With MS-B86bl, we obtain for LaPd2GaGe [P4/nmm] an average DOS within approximately ±0.4 eV of the Fermi level of 0.652 states/eV per atom.
With HSEsol, we obtain for a Ga-for-Cu substitution (site 2 of 3) in eta2-AlCu (6.67% Ga-doped) an average DOS within approximately ±0.4 eV of the Fermi level of 0.184 states/eV per atom.
Calculations on Ge3 Sc5 [Fmmm] with DFT (PBEsol) yield an average DOS within approximately ±0.4 eV of the Fermi level of 1.080 states/eV per atom.
Calculations on a neutral Nb-site vacancy in a sheet of Br8 Nb3 (calculated in a cell of 33 atoms) with rev-vdW-DF2 (remark: doubtful: the average over energy may be far from the value at the Fermi level itself, and can even change the other way) yield an average DOS within approximately ±0.4 eV of the Fermi level of 0.296 states/eV per atom.
With r2SCAN+SOC, we obtain for a Hf-for-Nb substitution in Mo1 Nb1 W4 [Amm2] (substitution level 1/6) an average DOS within approximately ±0.4 eV of the Fermi level of 0.397 states/eV per atom.
With DFT (r2SCAN), we obtain for Nb11 Pd1 Se16 [Pm] an average DOS within approximately ±0.4 eV of the Fermi level of 0.389 states/eV per atom.
With BLYP, we obtain for La4 S1 Se1 Te2 [P2/m] an average DOS within approximately ±0.4 eV of the Fermi level of 0.581 states/eV per atom.
Calculations on a neutral O interstitial in CrMn2C [Cmcm] (24-atom cell) with hybrid DFT (HSE06) yield an average DOS within approximately ±0.4 eV of the Fermi level of 0.553 states/eV per atom.